{"compound": "elimination of neutral H2O from gaseous GeH2(OH2)⁻ (a loosely bound anionic complex) to form GeH2⁻", "method": "ωB97M-V//ωB97X-D3(BJ)", "remark": "not checked against measurements", "reaction energy for dissociation at 0 K [eV]": 0.42}
{"compound": "the gas-phase dissociation MoCl4(OMe)⁻ → MoCl4⁻ + OCH3", "method": "ωB97M-V//ωB97X-D3(BJ)", "remark": "not checked against measurements", "reaction energy for dissociation at 0 K [eV]": 3.00}
{"compound": "gas-phase dissociation Ti(SiH3)(OMe)3⁻ → Ti(SiH3)(OMe)2 + OCH3⁻", "method": "ωB97M-V//ωB97X-D3(BJ)", "remark": "not checked against measurements", "reaction energy for dissociation at 0 K [eV]": 3.74}
{"compound": "gas-phase dissociation GaH3(SMe2)⁻ (in loosely held pieces) → GaH3⁻ + Me2S", "method": "ωB97M-V//ωB97X-D3(BJ)", "remark": "not checked against measurements; the ion is at best metastable; a dipole-bound anion wouldn't show in this basis", "reaction energy for dissociation at 0 K [eV]": 0.27}
{"compound": "gas-phase dissociation HfCp2(OH)2⁺ → HfCp2(OH)⁺ + OH", "method": "ωB97M-V//ωB97X-D3(BJ)", "remark": "not checked against measurements", "reaction energy for dissociation at 0 K [eV]": 2.54}
{"compound": "unimolecular decomposition of the isolated TaCl3(OH) cation to TaCl3 + OH⁺", "method": "ωB97M-V//ωB97X-D3(BJ)", "remark": "not checked against measurements; a ground state's spin is unsure; spin-contaminated", "reaction energy for dissociation at 0 K [eV]": 11.00}
{"compound": "gas-phase dissociation MoCp(NH2)⁻ → Mo(NH2) + Cp⁻", "method": "ωB97M-V//ωB97X-D3(BJ)", "remark": "not checked against measurements; a structure keeps a stray imaginary mode", "reaction energy for dissociation at 0 K [eV]": 2.45}
{"compound": "the gas-phase dissociation MoO2H2⁺ (rearranged) → Mo(O)H2⁺ + O", "method": "ωB97M-V//ωB97X-D3(BJ)", "remark": "not checked against measurements", "reaction energy for dissociation at 0 K [eV]": 6.15}
{"compound": "gas-phase fragmentation of IrCl2Br⁺ to Br⁺ and neutral IrCl2", "method": "ωB97M-V//ωB97X-D3(BJ)", "remark": "not checked against measurements; a ground state's spin is unsure", "reaction energy for dissociation at 0 K [eV]": 3.92}
{"compound": "gas-phase fragmentation of CoCl(CO)2⁺ to Cl⁺ and neutral Co(CO)2", "method": "ωB97M-V//ωB97X-D3(BJ)", "remark": "not checked against measurements; unsure, as CCSD(T) disagrees; the double hybrid and the other functionals disagree", "reaction energy for dissociation at 0 K [eV]": 8.49}
{"compound": "the gas-phase dissociation Zn(SH)⁻ → Zn + SH⁻", "method": "ωB97M-V//ωB97X-D3(BJ)", "remark": "not checked against measurements", "reaction energy for dissociation at 0 K [eV]": 0.70}
{"compound": "loss of a neutral As atom from gaseous AsN⁺ to give N⁺", "system": "parent molecule: arsenic mononitride", "method": "ωB97M-V//ωB97X-D3(BJ)", "remark": "not checked against measurements", "reaction energy for dissociation at 0 K [eV]": 8.04}
{"compound": "gas-phase fragmentation of the SiHFClI⁻ anion to I⁻ and neutral SiHFCl", "method": "ωB97M-V//ωB97X-D3(BJ)", "remark": "not checked against measurements", "reaction energy for dissociation at 0 K [eV]": 1.07}
{"compound": "the gas-phase dissociation SiH(NsBu2)⁻ → Si(NsBu2)⁻ + H", "method": "ωB97M-V//ωB97X-D3(BJ)", "remark": "not checked against measurements; a ground state's spin is unsure; more diffuse functions might bind the anion more", "reaction energy for dissociation at 0 K [eV]": 3.21}
{"compound": "gas-phase dissociation TaCl4(OPh)⁺ → TaCl3(OPh) + Cl⁺", "method": "ωB97M-V//ωB97X-D3(BJ)", "remark": "not checked against measurements", "reaction energy for dissociation at 0 K [eV]": 8.42}
{"compound": "the gas-phase dissociation ICl2⁺ → ICl⁺ + Cl", "method": "ωB97M-V//ωB97X-D3(BJ)", "remark": "not checked against measurements", "reaction energy for dissociation at 0 K [eV]": 1.87}
{"compound": "gas-phase dissociation ZnH(hmds)⁻ → ZnH⁻ + hmds", "system": "hmds: bis(trimethylsilyl)amido", "method": "ωB97M-V//ωB97X-D3(BJ)", "remark": "not checked against measurements; the ion is at best metastable", "reaction energy for dissociation at 0 K [eV]": 3.17}
{"compound": "gas-phase dissociation HfF4(C2H4)⁺ (in loosely held pieces) → HfF4 + C2H4⁺", "method": "ωB97M-V//ωB97X-D3(BJ)", "remark": "not checked against measurements", "reaction energy for dissociation at 0 K [eV]": 0.41}
{"compound": "reaction Nb(O)H2⁺(g, rearranged) → Nb(O)H(g) + H⁺(g)", "method": "ωB97M-V//ωB97X-D3(BJ)", "remark": "not checked against measurements; a ground state's spin is unsure", "reaction energy for dissociation at 0 K [eV]": 8.52}
{"compound": "dissociation of gas-phase SnBr2I⁺ into SnBr2⁺ and I", "method": "ωB97M-V//ωB97X-D3(BJ)", "remark": "not checked against measurements", "reaction energy for dissociation at 0 K [eV]": 2.21}
{"compound": "gas-phase dissociation MgCp(NCO)⁺ → Mg(NCO) + Cp⁺", "method": "ωB97M-V//ωB97X-D3(BJ)", "remark": "not checked against measurements", "reaction energy for dissociation at 0 K [eV]": 3.10}
{"compound": "gas-phase dissociation Ta(NtBu)(OH)3⁻ → Ta(OH)3⁻ + NtBu", "method": "ωB97M-V//ωB97X-D3(BJ)", "remark": "not checked against measurements; the ion is at best metastable", "reaction energy for dissociation at 0 K [eV]": 5.53}
{"compound": "gas-phase dissociation ZnEt2(PMe3)⁺ → ZnEt(PMe3) + C2H5⁺", "method": "ωB97M-V//ωB97X-D3(BJ)", "remark": "not checked against measurements", "reaction energy for dissociation at 0 K [eV]": 4.11}
{"compound": "gas-phase dissociation WCp(NO)⁻ → W(NO) + Cp⁻", "method": "ωB97M-V//ωB97X-D3(BJ)", "remark": "not checked against measurements; a ground state's spin is unsure; spin-contaminated", "reaction energy for dissociation at 0 K [eV]": 3.95}
{"compound": "gas-phase dissociation i-C3F7OCH3⁺ → CH3OCFCF3 + CF3⁺", "system": "parent molecule: heptafluoroisopropyl methyl ether", "method": "ωB97M-V//ωB97X-D3(BJ)", "remark": "not checked against measurements", "reaction energy for dissociation at 0 K [eV]": 1.88}
{"compound": "bond cleavage in gaseous SiF(OSiH3)⁻ yielding Si(OSiH3)⁻ and a neutral F atom", "method": "ωB97M-V//ωB97X-D3(BJ)", "remark": "not checked against measurements", "reaction energy for dissociation at 0 K [eV]": 6.11}
{"compound": "gas-phase dissociation Ru(CO)3(CNMe)⁺ → Ru(CO)3 + CNMe⁺", "system": "CNMe: methyl isocyanide", "method": "ωB97M-V//ωB97X-D3(BJ)", "remark": "not checked against measurements; far from the other functionals", "reaction energy for dissociation at 0 K [eV]": 6.97}
{"compound": "gas-phase fragmentation of the CF3CN⁻ anion to F⁻ and neutral CF2CN", "system": "parent molecule: trifluoroacetonitrile", "method": "ωB97M-V//ωB97X-D3(BJ)", "remark": "not checked against measurements", "reaction energy for dissociation at 0 K [eV]": 1.77}
{"compound": "gas-phase fragmentation of the WOCl4⁻ anion to O⁻ and neutral WCl4", "method": "ωB97M-V//ωB97X-D3(BJ)", "remark": "not checked against measurements; unsure, as CCSD(T) disagrees", "reaction energy for dissociation at 0 K [eV]": 8.20}
{"compound": "the gas-phase dissociation IrCp(CO)(PMe3)⁻ → Ir(CO)(PMe3)⁻ + Cp", "method": "ωB97M-V//ωB97X-D3(BJ)", "remark": "not checked against measurements; the ion is at best metastable; a dipole-bound anion wouldn't show in this basis", "reaction energy for dissociation at 0 K [eV]": 2.85}
{"compound": "the gas-phase dissociation AlH2(hmds)⁻ → AlH(hmds) + H⁻", "system": "hmds: bis(trimethylsilyl)amido", "method": "ωB97M-V//ωB97X-D3(BJ)", "remark": "not checked against measurements", "reaction energy for dissociation at 0 K [eV]": 3.11}
{"compound": "the gas-phase dissociation ZnH(SiMe3)⁺ → ZnH⁺ + SiMe3", "method": "ωB97M-V//ωB97X-D3(BJ)", "remark": "not checked against measurements", "reaction energy for dissociation at 0 K [eV]": 2.76}